Calculated properties

Ca5SbP2 in I4/mcm, neutral interstitial Ca, 32-atom cell, from the pure elements
functional: PET-OMat-S (machine-learned potential)
formation energy: 2.49 eV

Sc4Se3S3 in C2/m
functional: rev-vdW-DF2
remark: doubtful
mean electron effective mass: 0.70 m_e

PdTe2 in P-3m1, Hf dopant on a Pd site, 1 in 9
functional: GGA-PBEsol
density of states within about 0.4 eV of the Fermi level: 0.457 states/eV per atom

Si5Ge4Sn in C2, neutral vacant Sn site, 40-atom cell, from the pure elements
functional: GGA-PBEsol
formation energy: 3.18 eV

SiAsS in P-1, atomically thin sheet, 4 layers
functional: revTPSS
remark: doubtful: the cell may not be fully relaxed
hole mass (harmonic mean over directions): 1.660 m_e

Ca3Ni2Ga4 in C2/m, (010) surface, 8.6 Å film
functional: DFT-LDA
density of states within about 0.2 eV of the Fermi level: 0.561 states/eV per atom

PtPd2Ag6 in C2/m, (100) surface, 4.2 Å film
functional: PET-OMat-S (machine-learned potential)
surface energy: 1.11 J/m2

MgGaAlSe3Te in P1, neutral Ga antisite on the Te site, 35-atom cell
functional: r²SCAN
net spin moment of the cell: 0.999 μB
largest spin moment on one atom: 0.207 μB

CaY6Se8 in Fm-3m, neutral Se vacancy (6-fold site), 60-atom cell
functional: r²SCAN
remark: doubtful
density of states within about 0.4 eV of the Fermi level: 0.348 states/eV per atom

HoRh2B2C in I4/mmm, (100) surface, 3.7 Å film
functional: GGA-PBEsol
remark: not the ground state; doubtful
density of states within about 0.2 eV of the Fermi level: 1.008 states/eV per atom

HfSc17Ge6N6 in Amm2
functional: r²SCAN
density of states within about 0.4 eV of the Fermi level: 0.590 states/eV per atom

ThPtAl in P31m, neutral vacant Th site, 54-atom cell, from the pure elements
functional: r²SCAN+SOC
remark: doubtful: it includes the strain energy of another functional's geometry
formation energy: 3.71 eV

Pb2CdSTe2 in P-3m1, (10-10) surface, 11.3 Å film
functional: r²SCAN+rVV10
ionization energy: 4.69 eV

BaMg2AuSi in I4mm, (100) surface, 9.1 Å film
functional: PET-OMat-S (machine-learned potential)
surface energy: 0.73 J/m2

InAlPSb in P2221, Sn substituting for Sb, 1 in 8
functional: HSE
computed widest gap near the Fermi level: 0.560 eV
computed gap between filled and empty levels: 0.000 eV

Ti2W4CN5 in P3m1, Cl substituting for C, 1 in 4
functional: r²SCAN+SOC
remark: doubtful: the cell may not be fully relaxed
density of states within about 0.4 eV of the Fermi level: 0.333 states/eV per atom